When the (170) face of VCoB3 in Cmcm (non-spin-polarized) is calculated with DFT (r2SCAN), the work function is 4.9 eV. When Bi5Mo2O11Cl5 in P-1 is calculated with hybrid DFT (HSE06), the computed band gap is 2.7 eV. We ran DFT (r2SCAN) on Cu6Be17Ga in R3m and found that its computed band gap is 0.0 eV. We ran r²SCAN+D4 on Lu6Y4Te15 in R-3c and found that its volume is 34 Å³ per atom. We ran DFT (r2SCAN) on MnN in P4/mmm and found that its density is 5.58 g/cm³, its energy above competing phases is 111 meV/atom, its cohesive energy is 4.49 eV/atom and its states at Fermi level is 0.31 per eV per atom. We ran DFT (r2SCAN) on Na2La14Ge7Te8 in R-3m and found that its formation energy is -1.4 eV per atom. When YRe4Si2 in P42/mnm (non-spin-polarized) is calculated with DFT (r2SCAN), the volume is 16 Å³ per atom. We ran r²SCAN+rVV10 on Ca2LaCu4 in R-3m and found that its bulk modulus is 40 GPa. We ran DFT-PBEsol on Ni2GaSi in P21/m and found that its volume is 12 Å³ per atom. We ran r²SCAN+rVV10 on the (100) surface of (CO2)(SO2F2) in P-421m and found that its surface energy is 0.1 J/m². When Ba4O3 in R-3m is calculated with rev-vdW-DF2, the formation energy is -2.3 eV per atom. When (NH4)2ThW6(S2)6(S6)S2Br14 in R-3 is calculated with HSE06+D3, the computed least direct gap is 3.09 eV, the computed band gap with spin-orbit coupling is 2.96 eV, the density is 4.43 g/cm³ and the energy above competing phases is 100 meV/atom. We ran DFT-PBEsol on SrIrSi4 in Pmma and found that its formation energy is -0.3 eV per atom. We ran DFT (r2SCAN) on Sc2W5B7 in Cmcm and found that its bulk modulus is 286 GPa. When KNaInAlF6 in F-43m is calculated with r²SCAN+rVV10, the volume is 14 Å³ per atom. When Ba3Nb2VO9 in P-3m1 is calculated with hybrid DFT (HSE06), the computed least direct gap is 0.66 eV. We ran DFT (r2SCAN) on Ag2Pd2O7 in Imma and found that its formation energy is -0.2 eV per atom. When Ca3SiO5 in R3m is calculated with hybrid DFT (HSE06), the computed band gap is 5.1 eV. We ran DFT (r2SCAN) on Sc4TaC4 in C2/m and found that its shear modulus is 113 GPa and its Young's modulus is 273 GPa. When the (110) face of In2SnSe in I-42d is calculated with r²SCAN+rVV10, the surface energy is 0.5 J/m². We ran hybrid DFT (HSE06) on K47Mg8Cd2I63 in Pmm2 and found that its computed band gap is 1.1 eV. We ran DFT (r2SCAN) on Sc4ZrNb5InC8 in P2/m and found that its volume is 14 Å³ per atom. When Lu2CuO4 in I4/mmm is calculated with r²SCAN+U, the bulk modulus is 171 GPa. We ran SCAN on BeAl27C20As in Cm and found that its volume is 12 Å³ per atom.